DFT-r2SCAN gives the (105) surface of LaY5Cu4 (P4/mmm) a specific surface energy of 1.13 J m-2.

AMSET (on HSE06's bands) gives Ga₄Sb₂SeSn (I4̄2m) a μe in the photodiode of 4512.2 cm²/Vs and a μp in the photodiode of 349.7 cm²/Vs.

r²SCAN+DMFT at 600 K with a fixed double counting, paramagnetic, with an assumed rate for phonons gives the Mn-Fe compound Mn₁₂Fe₁₇ (I4̄3m) a ρ(T = 600 K) calculated within DMFT of 103 micro-ohm cm and a DMFT thermopower in the paramagnetic state at 600 K of -10 uV/K.

r²SCAN0, of the electrons alone, at long wavelengths gives strontium calcium oxide (SrCaO₂) (P4/mmm) a birefringence of 0.001 and a refr. index of 1.796.